First-principles data

We ran r2SCAN meta-GGA on an extra F atom in amorphous W4N (in one cell, at the highest saddle of the easiest endless path, with nearby atoms W 2.05, W 2.07, W 2.50 Å away, without zero-point energy) (remark: not checked against measurements; a most stable site has a host atom moved to another place, and a lower one may have been missed; an unconverged hop may be higher; for H in metallic glasses such barriers are mostly above the measured ones; a learned potential made the glass) and found that its diffusion barrier is 2.61 eV. We ran PBEsol on rescaled r²SCAN geometries on an extra F atom in amorphous Ta36Si14N50 (in one cell, at the highest saddle of the easiest endless path, with nearby atoms Ta 2.05, Si 2.09, Ta 2.09, N 2.27, N 2.31, Ta 2.55 Å away, without zero-point energy) (remark: not checked against measurements; a most stable site has a host atom moved to another place, and a lower one may have been missed; for H in metallic glasses such barriers are mostly above the measured ones; a learned potential made the glass) and found that its diffusion barrier is 2.91 eV. We ran PBEsol on rescaled r²SCAN geometries on an added boron atom in amorphous Ta2N (in one cell, at the highest saddle of the easiest endless path, with nearby atoms N 1.55, Ta 2.19, Ta 2.20, Ta 2.31, Ta 2.33, Ta 2.34, Ta 2.77 Å away, without zero-point energy) (remark: not checked against measurements; a most stable site has a host atom moved to another place, and a lower one may have been missed; an unconverged hop may be higher; for H in metallic glasses such barriers are mostly above the measured ones; a learned potential made the glass) and found that its diffusion barrier is 2.77 eV. When an added sulfur atom in amorphous Ta2N (in one cell, at the highest saddle of the easiest endless path, with nearby atoms Ta 2.35, Ta 2.40, Ta 2.41, Ta 2.44, Ta 2.60, N 2.68, Ta 2.68 Å away, without zero-point energy) is calculated with r2SCAN meta-GGA (remark: not checked against measurements; a most stable site has a host atom moved to another place, and a lower one may have been missed; an unconverged hop may be higher; for H in metallic glasses such barriers are mostly above the measured ones; a learned potential made the glass), the diffusion barrier is 3.47 eV. We ran r2SCAN meta-GGA on an extra B atom in amorphous Ti60Ni40 (mean over cells, without zero-point energy) (remark: not checked against measurements; a site's energy may be too low, if the glass itself settled; a most stable site has a host atom moved to another place, and a lower one may have been missed; the chain of hops may not join up in DFT; a learned potential made the glass) and found that its diffusion barrier is 1.74 eV. We ran RPBE on rescaled r²SCAN geometries on an added carbon atom in amorphous Ta50C25N25 (mean over cells, without zero-point energy) (remark: not checked against measurements; a most stable site has a host atom moved to another place, and a lower one may have been missed; one hop may have a higher saddle; exchange with the host's own atoms wasn't searched, and may be easier; for H in metallic glasses such barriers are mostly above the measured ones; a learned potential made the glass) and found that its diffusion barrier is 2.99 eV. We ran PBEsol on rescaled r²SCAN geometries on an added helium atom in amorphous Ti35Al15N50 (mean over cells, without zero-point energy) (remark: not checked against measurements; the glass itself settled at a site, which makes this unsure; leaves out a cell with no converged saddle; for H in metallic glasses such barriers are mostly above the measured ones; a learned potential made the glass) and found that its diffusion barrier is 1.95 eV. We ran PBEsol on rescaled r²SCAN geometries on an extra S atom in amorphous W2N (in one cell, at the highest saddle of the easiest endless path, with nearby atoms W 2.29, W 2.35, W 2.38, W 2.40, W 2.40, N 2.48, N 2.59 Å away, without zero-point energy) (remark: not checked against measurements; a site's energy may be too low, if the glass itself settled; the glass itself settled at a saddle, which makes this unsure; a cell of the glass isn't fully settled; the settled glass's own saddles weren't calculated, which makes the barrier unsure; a most stable site has a host atom moved to another place, and a lower one may have been missed; for H in metallic glasses such barriers are mostly above the measured ones; a learned potential made the glass) and found that its diffusion barrier is 4.11 eV. We ran RPBE on rescaled r²SCAN geometries on an added argon atom in amorphous Ta4N5 (mean over cells, without zero-point energy) (remark: not checked against measurements; a cell of the glass isn't fully settled; the settled glass's own saddles weren't calculated, which makes the barrier unsure; a most stable site has a host atom moved to another place, and a lower one may have been missed; leaves out a cell with no converged saddle; for H in metallic glasses such barriers are mostly above the measured ones; a learned potential made the glass) and found that its diffusion barrier is 4.83 eV. When an extra Br atom in amorphous Ru50Ta50 (in one cell, at the highest saddle of the easiest endless path, with nearby atoms Ru 2.36, Ru 2.42, Ta 2.54, Ta 2.54, Ta 2.61, Ta 2.64 Å away, without zero-point energy) is calculated with r2SCAN meta-GGA (remark: not checked against measurements; a site's energy may be too low, if the glass itself settled; for H in metallic glasses such barriers are mostly above the measured ones; a learned potential made the glass), the diffusion barrier is 3.08 eV. We ran PBEsol on rescaled r²SCAN geometries on an added boron atom in amorphous Ti35Al15N50 (mean over cells, without zero-point energy) (remark: not checked against measurements; the glass itself settled at a site, which makes this unsure; the glass itself settled at a saddle, which makes this unsure; a most stable site has a host atom moved to another place, and a lower one may have been missed; a site's energy may be too low, if the glass itself settled; a cell of the glass isn't fully settled; the settled glass's own saddles weren't calculated, which makes the barrier unsure; for H in metallic glasses such barriers are mostly above the measured ones; a learned potential made the glass) and found that its diffusion barrier is 3.07 eV. When an added carbon atom in amorphous W36Si14N50 (in one cell, at the highest saddle of the easiest endless path, with nearby atoms N 1.96, W 1.97, W 2.09, W 2.13 Å away, without zero-point energy) is calculated with RPBE on rescaled r²SCAN geometries (remark: not checked against measurements; a cell of the glass isn't fully settled; the settled glass's own saddles weren't calculated, which makes the barrier unsure; a most stable site has a host atom moved to another place, and a lower one may have been missed; for H in metallic glasses such barriers are mostly above the measured ones; a learned potential made the glass), the diffusion barrier is 3.59 eV.